Simulation summary

Sr2PdPt3Ga4 (space group P-4m2) was studied in DFT (r2SCAN), where its states at the Fermi level per eV per atom of its element (Sr 4d) equals 0.39, its states at the Fermi level per eV per atom of its element (Pd 4d) equals 0.29, its states at the Fermi level per eV per atom of its element (Pt 5d) equals 0.30, its states at the Fermi level per eV per atom of its element (Ga 4s) equals 0.073 and its states at the Fermi level per eV per atom of its element (Ga 4p) equals 0.48. Within r²SCAN+U, CdNpF6 (space group Fm-3m) is found to have a magnetisation of 0.21 T. Within DFT (r2SCAN), ZnIn2S4 (space group I-42m) is found to have a formation energy of -0.82 eV/atom. NbFeNi2 (space group I4/mmm) was studied in DFT (r2SCAN), where its bulk modulus equals 200 GPa. Within r²SCAN+rVV10, FrCrP2S7 (space group C2) is found to have a mean spins with what they induce (Cr) of 3 μB. Within r²SCAN+rVV10, Pd2Te3 (space group Cmcm) is found to have a mean Bader charge (Pd) of -0.12 e and a mean Bader charge (Te) of 0.08 e. Sr4Co3C5 (space group P-1) was studied in DFT (r2SCAN), where its elastic constant (C45) equals -1.2 GPa, its elastic constant (C46) equals 1.0 GPa and its elastic constant (C56) equals 1.7 GPa. Within DFT (r2SCAN), Mg6AlO8 (space group Fm-3m) is found to have a states at the Fermi level of 0.39 per eV per atom.